SrYO2I (I4mm)
functional: DFT (PBEsol)
mean atomic volume: 21.9 Å³ per atom

FeAlAgCuS4 (I-4), 1:1 superlattice
functional: DFT (PBEsol)
remark: not the ground state
formation energy from the elements: -0.50 eV/atom

RhAuS2 (P2/c)
functional: MACE-MPA-0 (machine-learned potential)
mean atomic volume: 19.1 Å³ per atom

ZnTi2N (R-3m)
functional: RPA@r2SCAN
formation energy from the elements: -1.02 eV/atom